We ran DFT-r2SCAN on AuGeK (space group P213) and found that its bulk modulus is 41 GPa.

Measurements on Cr2O3 (α-Al2O3 type (trigonal), R-3c) find a bulk modulus of 233.9 GPa (single crystal, 293 K, adiabatic, Hill average, ultrasonic pulse). When Cr2O3 (space group Pbcn) is calculated with r2SCAN+U, the bulk modulus is 236 GPa.

When TiNb5SnTe (space group Pmm2) is calculated with r2SCAN+rVV10, the bulk modulus is 171 GPa.

We ran DFT-r2SCAN on Mn3V (space group Immm) and found that its bulk modulus is 89 GPa.

We ran DFT-r2SCAN on Al3Mn4Si5 (space group P2) and found that its bulk modulus is 127 GPa.

When CdHg2STe2 (space group Cmc21) is calculated with r2SCAN+rVV10, the bulk modulus is 48 GPa.

When In2O2Y5 (space group Imma) is calculated with DFT-r2SCAN, the bulk modulus is 74 GPa.

We ran DFT-r2SCAN on O13Sc6Ti2 (space group Cm) and found that its bulk modulus is 160 GPa.